First-principles data

PBEsol run on W₄Nb intermetallic (R3̄m) finished: density of states within about 0.2 eV of the Fermi level = 0.391 states/eV per atom, shear modulus (Hill average) = 135.8 GPa, Young's modulus (Hill average) = 353.2 GPa, elastic constant C11 = 469.2 GPa, elastic constant C12 = 199.9 GPa, elastic constant C13 = 212.5 GPa